Simulation summary

Crystal; Symmetry; Case; Functional; Result
Cd₂HgSeTe₂; P3m1; (11-20) surface plane, t_film = 9.0 Å; LDA; valence band maximum below the vacuum level 5.48 eV
TiNbCN; C2/m; (010) surface, 6.1 Å film; r2SCAN; density of states N(E) averaged over approximately EF ± 0.2 eV 0.427 states/eV per atom
La2C3; I-43d; neutral La vacancy, 40-atom cell; PBEsol; density of states N(E) averaged over approximately EF ± 0.4 eV 0.479 states/eV per atom
LiSiNO; Pca21; (100) surface, 13.0 Å film; HSE06@PBE; theoretical band gap 5.14 eV
TaNbN₂; P-6m2; (11-20) surface plane, t_film = 5.9 Å; PBE; specific surface energy 2.90 J m-2
Al₃InP₂Sb₂; Cm; (010) surface plane, t_film = 10.6 Å; HSEsol; theoretical band gap 1.42 eV
Mo₂SeS₃; Cm; -; PBE+D3(BJ); "length of lattice vector a 11.02 Å; b-axis length 6.364 Å; c 7.105 Å; volumetric mass density 5.682 g/cm^3; average nearest-neighbor distance 2.419 Å; lattice angle β of the conventional cell 120.6 deg"
rock-salt TiN; Fm-3m; (001) surface, 6.3 Å film; PBEsol; specific surface energy 1.49 J m-2